Simulation summary

[CHGNet 0.3.0 (machine-learned potential)] TiZrNiCoO6 (R3): volume = 11.1 Å³ per atom
[r²SCAN] TaSi3C4 (P3m1), (11-20)-oriented surface, film 7.9 angstroms in thickness: calculated band gap = 0.00 eV
[r²SCANh] Hf2SrBaO6 (Cmmm), Fe substitutional on Hf (Fe(Hf)), dopant: Fe, 25% (remark: doubtful): calculated widest gap near the Fermi level = 1.199 eV
[PET-OMAD-S (machine-learned potential)] ordered Zr0.5Ti0.5N (R-3m), (10-10)-oriented surface, film 4.5 angstroms in thickness: surface energy = 2.97 J/m²